Computed values

According to DFT (LDA), the (1 0 0) facet of MoTaW [Fmm2, #42] (thickness t = 7.9 Å) has a density of states within about 0.2 eV of the Fermi level of 0.973 states/eV per atom.

At the DFT-r2SCAN level, a sheet of ZrTe2 [P-3m1] (1 layer) shows a density of states within about 0.2 eV of the Fermi level of 0.285 states/eV per atom.

According to DFT-PBE, Cr3SeTe2 [P-6m2, #187] has a density of states within about 0.2 eV of the Fermi level of 0.375 states/eV per atom, a spin polarisation near the Fermi level of 77.93 % and a largest spin moment on one atom of 4.273 μB.

At the WC level, a (001) thin film of aluminum arsenide (AlAs) (about 8 Å thick, with indium in place of the outermost aluminum) shows a density of states within about 0.2 eV of the Fermi level of 0.407 states/eV per atom.

According to optB88-vdW, a two-dimensional crystal of niobium diselenide (NbSe2) [P63/mmc, #194] (3-layer slab) has a density of states within about 0.2 eV of the Fermi level of 0.930 states/eV per atom.

At the DFT-PBE level, the (1 0 0) facet of ordered W0.4Mo0.6 [C2/m, #12] (thickness t = 6.4 Å) shows a density of states within about 0.2 eV of the Fermi level of 1.032 states/eV per atom.

At the DFT (LDA) level, the (0 1 0) facet of N3NbTa2 [Ima2, #46] (thickness t = 8.9 Å) shows a density of states within about 0.2 eV of the Fermi level of 0.539 states/eV per atom.

According to DFT-r2SCAN, the (0001) facet of Mn3Sn [P63/mmc, #194] (thickness t = 4.2 Å) has a density of states within about 0.2 eV of the Fermi level of 0.845 states/eV per atom, a spin polarisation near the Fermi level of -44.09 % and a largest spin moment on one atom of 3.381 μB.